Q: What does scalar-relativistic LDA give for a pair of neutral Mg and Ni atoms in vacuum (lowest state found, head-on (180° c.m. scattering), c.m. energies) (remark: not checked against measurements)?
A: The distance of closest approach at 1 eV is 1.639 Å, the distance of closest approach at 3 eV is 1.517 Å, the distance of closest approach at 10 eV is 1.310 Å, the distance of closest approach at 30 eV is 1.094 Å, the distance of closest approach at 100 eV is 0.863 Å and the distance of closest approach at 300 eV is 0.644 Å.

Q: What does scalar-relativistic MP2 give for a pair of neutral Mn and Pt atoms in vacuum (lowest state found, head-on (180° c.m. scattering), c.m. energies) (remark: not checked against measurements; lacks spin-orbit coupling, which matters here)?
A: The distance of closest approach at 10 eV is 1.526 Å and the distance of closest approach at 100 eV is 1.077 Å.

Q: What does scalar-relativistic LDA give for a pair of neutral Ne and Ni atoms in vacuum (lowest state found, head-on (180° c.m. scattering), c.m. energies) (remark: not checked against measurements)?
A: The distance of closest approach at 1000 eV is 0.4077 Å and the distance of closest approach at 3000 eV is 0.2652 Å.

Task: estimate the scalar-relativistic LDA result for an isolated pair of neutral Be and Mg atoms (lowest electronic state found, head-on collision, by centre-of-mass energy) (remark: not checked against measurements).
Answer: distance of closest approach at 1000 eV 0.219 Å and distance of closest approach at 3000 eV 0.1169 Å

Task: estimate the scalar-relativistic r2SCAN result for a pair of neutral Li and Kr atoms in vacuum (lowest state found, head-on (180° c.m. scattering), c.m. energies) (remark: not checked against measurements).
Answer: distance of closest approach at 1000 eV 0.2914 Å and distance of closest approach at 3000 eV 0.1702 Å

Q: What does scalar-relativistic Hartree-Fock give for a pair of neutral Ca and Rh atoms in vacuum (lowest state found, head-on (180° c.m. scattering), c.m. energies) (remark: not checked against measurements)?
A: The distance of closest approach at 3000 eV is 0.3982 Å.

Task: estimate the scalar-relativistic MP2 result for a pair of neutral P and Ag atoms in vacuum (lowest state found, head-on (180° c.m. scattering), c.m. energies) (remark: not checked against measurements).
Answer: distance of closest approach at 1000 eV 0.546 Å and distance of closest approach at 3000 eV 0.3723 Å

Q: What does scalar-relativistic MP2 give for a pair of neutral Mg and Sb atoms in vacuum (lowest state found, head-on (180° c.m. scattering), c.m. energies) (remark: not checked against measurements; less sure, as one determinant describes the pair poorly; the basis may hold a barely bound electron too tightly)?
A: The distance of closest approach at 3000 eV is 0.3549 Å.